| formula | space group | system | theory | remark | substitution energy [eV] |
|---|---|---|---|---|---|
| Pd2Ge | P31m, no. 157 | Al dopant on a Ge site (site 2 of 2), sublattice concentration 1/9 | r2SCAN | - | -0.83 |
| Mg3PtAl3Ge2 | P-62m, no. 189 | Sb dopant on a Ge site, sublattice concentration 1/6 | LAK | doubtful: it includes the strain energy of another functional's geometry | 0.26 |
| Fe2Zr3Si4 | C2/m, no. 12 | Hf dopant on a Zr site (13-fold site), sublattice concentration 1/9 | HSE06 | doubtful: it includes the strain energy of another functional's geometry | 0.12 |
| BaCoGa6 | P4/mmm | Ru substituting for Co, 1 in 4 | SOGGA | doubtful: it includes the strain energy of another functional's geometry | 0.20 |
| HfZr2Ga2 | P4/mbm, no. 127 | Sn dopant on a Ga site, sublattice concentration 1/12 | HSE06 | - | 0.04 |
| CdSb2 | P-3m1, no. 164 | Pb dopant on a Sb site, sublattice concentration 1/18 | PET-MAD-S 1.6 (machine-learned potential) | - | -0.07 |
| La6In2C | Fm-3m | Cd substituting for In, 1 in 8 | PBEsol | - | 0.80 |
| C15 TaCo2 | Fd-3m | Nb substituting for Co, 1 in 16 | r2SCAN | - | 0.56 |
| BaZrO3 | I4/mcm, no. 140 | C dopant on an O site (6-fold site), sublattice concentration 1/24 | SevenNet-l3i5 (machine-learned potential) | - | 8.25 |
| SrPdF4 | I4/mcm, no. 140 | Pb dopant on a Sr site, sublattice concentration 1/4 | WC | doubtful: it includes the strain energy of another functional's geometry | 4.89 |
| Zr3C2Sn MAX phase | - | Sc dopant on a Zr site (3-fold site), sublattice concentration 1/18 | MS-PBEl | doubtful: it includes the strain energy of another functional's geometry | 0.19 |
| Sr2CuO3 | Immm, no. 71 | H dopant on an O site (next to 1 Cu), sublattice concentration 1/15 | HSE06 | doubtful: the run may have ended in a false, metastable or unconverged electronic or spin state | 3.13 |
| Ga2Al3N5 | Imm2, no. 44 | Zn dopant on an Al site (site 2 of 2), sublattice concentration 1/15 | PET-OMat-S (machine-learned potential) | - | 3.66 |
| BC8 Si | - | Ni at a substitutional site, sublattice concentration 1/64 | SevenNet-l3i5 (machine-learned potential) | - | -0.41 |
| Fe5Co3B4 | Cm | Ni substituting for Fe (site 4 of 5), 1 in 15 | PBEsol | - | 0.25 |
| BaLaAu2Zn2 | P-3m1, no. 164 | In dopant on a Zn site, sublattice concentration 1/8 | optPBE-vdW | doubtful: it includes the strain energy of another functional's geometry | 0.08 |